DFT results

r2SCAN+rVV10 predicts that Ta2RuNiSi2 [R3m] (remark: doubtful) has a mean electron mass of 0.25 m_e.
PBEsol+D3 predicts that Ga₈Te₃Se₅ [Cm] has a mean electron mass of 0.11 m_e.
hybrid DFT (HSE06) predicts that SrZnGa [Imm2] has a calculated band gap of 0.0 eV.
hybrid DFT (HSE06) gives SbGaO₂S [P4mm] a calculated band gap of 1.8 eV.
PBEsol+DMFT gives an ultrathin sheet of FeNb₂S₆ [C2/m] (2-layer stack) a largest lasting moment of a d shell in the paramagnet of 2.135 μB and a largest instantaneous moment of a d shell of 2.424 μB.
DFT (PBEsol) predicts that In₃Ga [Fmmm] (remark: doubtful: the k-mesh, or the interpolation on it, may be too coarse) has a lattice constant a of 6.590 Å, a lattice constant b of 6.600 Å, a lattice constant c of 8.704 Å and a mean distance to the nearest neighbour of 3.189 Å.
PET-OMAD-S (machine-learned potential) gives CaZnGa₃ [I-4m2] an energy of formation of -0.4 eV/atom.
DFT (r2SCAN) predicts that Ru₃Pt₂Ag(010) [Cm] (t_film = 8.1 Å) has a surface energy of 2.3 J/m2.